Calculated properties

Q: What does PBEsol give for TiRhAs(110) surface (F-43m) (10.3 Å film)?
A: The γ_surf is 1.94 J/m2.

Task: estimate the TM result for an Al_{Hf} (q = 0) center (site 2 of 5) in MgHf12Al3 (P4/mmm) (32-atom cell, from the pure elements) (remark: doubtful: it includes the strain energy of another functional's geometry).
Answer: formation energy -0.28 eV

Task: estimate the HISS result for a S_{O} center (site 2 of 3) in BaNbP2O8 (C2/m) (1 in 24) (remark: doubtful: the average over energy may be far from the value at the Fermi level itself, and can even change the other way).
Answer: DOS near EF (about ±0.4 eV) 0.175 states/eV per atom

Q: What does r²SCAN give for Li5CuO4 (P-1)?
A: The mean atomic volume is 8.8 A^3/atom.

Q: What does HSE06 give for a (101)-cut slab of TiBi2 (about 9 Å thick, with Sb for the outermost Bi)?
A: The WF is 4.07 eV.

Q: What does r²SCAN give for La2RhPdGe4(110) surface (Amm2) (6.2 Å film)?
A: The γ_surf is 1.12 J/m2.

Q: What does HSEsol give for the (110) surface of TiV2Mo (Fm-3m) (4.3 Å film)?
A: The DOS near EF (about ±0.2 eV) is 1.012 states/eV per atom.

Task: estimate the rVV10 result for a neutral W vacancy in WPdNi4 (F-43m) (24-atom cell).
Answer: DOS near EF (about ±0.4 eV) 1.178 states/eV per atom

Task: estimate the HISS result for Co2Ni8Zn(100) surface (C2/m) (12.2 Å film) (remark: doubtful: the cells may be in different spin or electronic states, so their differences needn't come from the stated change).
Answer: magnetic moment 0.98 Bohr magnetons per atom

Q: What does r²SCAN give for a Cd_{Sc} center in Y2ScAg (P4/mmm) (1 in 8)?
A: The substitutional energy is -0.71 eV.

Task: estimate the SCAN+rVV10 result for Ga2Al2N3As (P1).
Answer: DOS near EF (about ±0.4 eV) 0.043 states/eV per atom

Q: What does PET-OMat-S (machine-learned potential) give for Rh8Pd (I4/mmm)?
A: The bulk modulus B0 is 234 GPa.